[HSE06 on r²SCAN geometries] amorphous In-Ga-Zn oxide (In:Ga:Zn = 1:3:6), Zn atom (bonded to 4 O; 2.45 Å from the defect) at interstitial H (charge +1; as a hydroxyl; nearest metals Zn at 2.4 Å, Zn at 2.5 Å, Zn at 2.5 Å, Zn at 2.6 Å and Ga at 2.8 Å) (remark: such values missed their lab check; a learned potential made the glass): quadrupole coupling C_Q of ⁶⁷Zn = 20.4 MHz
[HSE06 on r²SCAN geometries] low-density amorphous InGaZnO4 (5.53 g/cm³), Zn atom (bonded to 4 O; 3.47 Å from the defect) at an O vacancy holding two H (charge +2; as one H on metal and a hydroxyl; the missing O was bonded to 2 In, 1 Ga and 1 Zn; nearest metals Ga at 1.7 Å, Zn at 2.0 Å, In at 2.6 Å, In at 2.9 Å and Ga at 3.1 Å) (remark: such values missed their lab check; a learned potential made the glass; the sign means little, as η is near 1): quadrupole coupling C_Q of ⁶⁷Zn = 22.4 MHz
[r²SCAN with semicore states] amorphous ternary oxide containing indium and zinc in a mole ratio of 1 to 1, Zn atom (bonded to 4 O at 1.90 to 2.16 Å), defect-free, quenched sample 2 (remark: such values missed their lab check; a learned potential made the glass): quadrupole coupling C_Q of ⁶⁷Zn = 35.5 MHz
[HSE06 on r²SCAN geometries] amorphous In-Zn oxide (In:Zn = 2:1), Zn atom (bonded to 4 O at 1.93 to 1.98 Å), defect-free, quenched sample 2 (remark: such values missed their lab check; a learned potential made the glass): quadrupole coupling C_Q of ⁶⁷Zn = 12.3 MHz
[r²SCAN] amorphous phase of In-Ga-Zn-O with 1:1:4 cation stoichiometry, Zn atom (bonded to 4 O; to 5 O without the defect; 2.64 Å from the defect) at an O vacancy (charge +2; the missing O was bonded to 1 In, 1 Ga and 2 Zn; nearest metals Ga at 2.0 Å, Zn at 2.1 Å, Zn at 2.6 Å, In at 2.7 Å and Zn at 3.2 Å) (remark: such values missed their lab check; a learned potential made the glass; includes a lasting rearrangement of the glass): quadrupole coupling C_Q of ⁶⁷Zn = -17.3 MHz, field-gradient asymmetry η = 0.63
[LAK on r²SCAN geometries] amorphous ternary oxide containing indium and zinc in a mole ratio of 1 to 3, Zn atom (bonded to 4 O; 3.65 Å from the defect) at an O vacancy (charge 0; the missing O was bonded to 1 In and 3 Zn; nearest metals Zn at 1.7 Å, Zn at 1.9 Å, In at 2.2 Å, Zn at 2.4 Å and Zn at 3.1 Å) (remark: such values missed their lab check; a learned potential made the glass; it may ionize in a larger cell): quadrupole coupling C_Q of ⁶⁷Zn = 41.6 MHz
[HSE06 on r²SCAN geometries] amorphous phase of In-Ga-Zn-O with 3:1:2 cation stoichiometry, Zn atom (bonded to 5 O at 1.98 to 2.42 Å), defect-free, quenched sample 5 (remark: such values missed their lab check; a learned potential made the glass; the sign means little, as η is near 1): quadrupole coupling C_Q of ⁶⁷Zn = -8.2 MHz
[LAK on r²SCAN geometries] amorphous phase of In-Ga-Zn-O with 1:3:2 cation stoichiometry, Zn atom (bonded to 4 O; to 5 O without the defect; 2.62 Å from the defect) at an O vacancy holding one H (charge -1; as H on metal; the missing O was bonded to 2 In, 1 Ga and 1 Zn; nearest metals Ga at 1.8 Å, In at 1.9 Å, Zn at 2.6 Å, In at 3.0 Å and Ga at 3.6 Å) (remark: such values missed their lab check; a learned potential made the glass; it may ionize in a larger cell; metals trap two of the electrons, and in HSE06 such forms are almost never as stable as charge +1): quadrupole coupling C_Q of ⁶⁷Zn = 29.4 MHz
[r²SCAN] amorphous In-Ga-Zn oxide (In:Ga:Zn = 4:2:3), Zn atom (bonded to 5 O; 3.33 Å from the defect) at an O vacancy holding one H (charge -1; as H on metal; the missing O was bonded to 2 In and 1 Zn; nearest metals In at 1.7 Å, In at 2.1 Å, Zn at 2.1 Å, In at 3.4 Å and In at 3.5 Å) (remark: such values missed their lab check; a learned potential made the glass; metals trap two of the electrons, and in HSE06 such forms are almost never as stable as charge +1): quadrupole coupling C_Q of ⁶⁷Zn = 20.2 MHz, field-gradient asymmetry η = 0.38
[HSE06 on r²SCAN geometries] amorphous phase of In-Ga-Zn-O with 1:2:1 cation stoichiometry, Zn atom (bonded to 4 O at 1.92 to 2.08 Å), defect-free, quenched sample 4 (remark: such values missed their lab check; a learned potential made the glass): quadrupole coupling C_Q of ⁶⁷Zn = -16.4 MHz
[r²SCAN] amorphous ternary oxide containing gallium and zinc in a mole ratio of 1 to 5, Zn atom (bonded to 4 O; 3.81 Å from the defect) at an O vacancy holding one H (charge +1; as H on metal; the missing O was bonded to 4 Zn; nearest metals Zn at 1.7 Å, Zn at 2.1 Å, Zn at 2.8 Å, Zn at 3.2 Å and Zn at 3.6 Å) (remark: such values missed their lab check; a learned potential made the glass; includes a lasting rearrangement of the glass; the sign means little, as η is near 1): quadrupole coupling C_Q of ⁶⁷Zn = -10.3 MHz, field-gradient asymmetry η = 0.99
[r²SCAN] amorphous ternary oxide containing gallium and zinc in a mole ratio of 1 to 2, Zn atom (bonded to 4 O; 3.73 Å from the defect) at an O vacancy holding one H (charge -1; as H on metal; the missing O was bonded to 1 Ga and 3 Zn; nearest metals Zn at 1.5 Å, Zn at 1.6 Å, Zn at 1.8 Å, Zn at 2.0 Å and Zn at 3.3 Å) (remark: such values missed their lab check; a learned potential made the glass; metals trap two of the electrons, and in HSE06 such forms are almost never as stable as charge +1): quadrupole coupling C_Q of ⁶⁷Zn = 12.0 MHz, field-gradient asymmetry η = 0.80
[r²SCAN] amorphous phase of In-Ga-Zn-O with 5:1:6 cation stoichiometry, Zn atom (bonded to 4 O; to 5 O without the defect; 2.10 Å from the defect) at an O vacancy (charge 0; the missing O was bonded to 2 In and 2 Zn; nearest metals Zn at 2.1 Å, In at 2.3 Å, Zn at 2.3 Å, In at 2.5 Å and Zn at 2.9 Å) (remark: such values missed their lab check; a learned potential made the glass; it may ionize in a larger cell): quadrupole coupling C_Q of ⁶⁷Zn = 23.8 MHz, field-gradient asymmetry η = 0.64
[r²SCAN] amorphous phase of In-Ga-Zn-O with 4:1:1 cation stoichiometry, Zn atom (bonded to 5 O; 3.15 Å from the defect) at interstitial H (charge -1; as a hydroxyl; nearest metals Ga at 2.5 Å, Zn at 2.7 Å, In at 2.7 Å, Zn at 3.1 Å and In at 3.2 Å) (remark: such values missed their lab check; a learned potential made the glass; it may ionize in a larger cell; metals trap two of the electrons, and in HSE06 such forms are almost never as stable as charge +1): quadrupole coupling C_Q of ⁶⁷Zn = -24.0 MHz, field-gradient asymmetry η = 0.41
[r²SCAN with semicore states] amorphous phase of In-Ga-Zn-O with 1:1:2 cation stoichiometry, Zn atom (bonded to 4 O at 1.95 to 2.04 Å), defect-free, quenched sample 4 (remark: such values missed their lab check; a learned potential made the glass): quadrupole coupling C_Q of ⁶⁷Zn = 18.3 MHz
[HSE06 on r²SCAN geometries] amorphous In-Ga-Zn oxide (In:Ga:Zn = 2:1:1), Zn atom (bonded to 3 O; 3.80 Å from the defect) at an O vacancy holding one H (charge +1; as H on metal; the missing O was bonded to 1 In, 1 Ga and 1 Zn; nearest metals Ga at 1.8 Å, In at 2.3 Å, Zn at 2.6 Å, Ga at 3.3 Å and Zn at 3.5 Å) (remark: such values missed their lab check; a learned potential made the glass): quadrupole coupling C_Q of ⁶⁷Zn = 53.6 MHz
[r²SCAN] amorphous phase of In-Ga-Zn-O with 2:3:1 cation stoichiometry, Zn atom (bonded to 4 O; 3.02 Å from the defect) at interstitial H (charge +1; as a hydroxyl; nearest metals Ga at 2.4 Å, In at 2.6 Å, In at 2.9 Å, Zn at 3.0 Å and Ga at 3.1 Å) (remark: such values missed their lab check; a learned potential made the glass; includes a lasting rearrangement of the glass): quadrupole coupling C_Q of ⁶⁷Zn = -3.7 MHz, field-gradient asymmetry η = 0.86
[r²SCAN] amorphous phase of In-Ga-Zn-O with 2:2:1 cation stoichiometry, Zn atom (bonded to 5 O; 3.36 Å from the defect) at interstitial H (charge -1; as H on metal; nearest metals In at 1.7 Å, Ga at 2.5 Å, Ga at 2.6 Å, Ga at 3.3 Å and Ga at 3.3 Å) (remark: such values missed their lab check; a learned potential made the glass; the structure isn't a minimum in HSE06; usually not the lowest form at this charge): quadrupole coupling C_Q of ⁶⁷Zn = 8.9 MHz, field-gradient asymmetry η = 0.88
[HSE06 on r²SCAN geometries] amorphous ternary oxide containing indium and zinc in a mole ratio of 5 to 1, Zn atom (bonded to 4 O; to 5 O without the defect; 2.46 Å from the defect) at interstitial H (charge -1; as a hydroxyl; nearest metals Zn at 2.4 Å, Zn at 2.5 Å, In at 2.7 Å, In at 2.7 Å and In at 3.5 Å) (remark: such values missed their lab check; a learned potential made the glass; it may ionize in a larger cell; metals trap two of the electrons, and in HSE06 such forms are almost never as stable as charge +1; includes a lasting rearrangement of the glass): quadrupole coupling C_Q of ⁶⁷Zn = 36.2 MHz
[HSE06 on r²SCAN geometries] amorphous ternary oxide containing indium and zinc in a mole ratio of 1 to 5, Zn atom (neighbours O at 1.90, 1.96 and 2.03 Å; H at 1.66 Å; nearest metal Zn at 2.71 Å; 1.66 Å from the defect) at interstitial H (charge -1; as H on metal; nearest metals Zn at 1.7 Å, Zn at 1.9 Å, In at 2.5 Å, Zn at 2.6 Å and Zn at 2.7 Å) (remark: such values missed their lab check; a learned potential made the glass; usually not the lowest form at this charge): quadrupole coupling C_Q of ⁶⁷Zn = -26.2 MHz, field-gradient asymmetry η = 0.79